DFT results

short-circuited TiN(111)/Hf₀.₅Zr₀.₅O₂(001)/TiN(111) capacitor with a polar Pca2_1 film and Ti-terminated electrodes, 8 cation planes thick, ordered alloy, rock-salt TiN strained to fit the film, abrupt single-domain model, polarization counted from cubic fluorite, polarized from bottom to top, with one O moved from the film's outermost layer into the electrode at the top interface, one per 79 Å², neutral cell, planes counted from the interface that the polarization points away from by r2SCAN+rVV10 (remark: not checked against measurements; an electrode reconstructed; the defect may be spread over several sites; the film became distorted at an interface) → out-of-plane polar cation-anion offset in cation plane 2 0.27 Å, out-of-plane polar cation-anion offset in cation plane 3 0.27 Å, out-of-plane polar cation-anion offset in cation plane 4 0.28 Å, out-of-plane polar cation-anion offset in cation plane 5 0.28 Å, out-of-plane polar cation-anion offset in cation plane 6 0.27 Å, out-of-plane polar cation-anion offset in cation plane 7 0.18 Å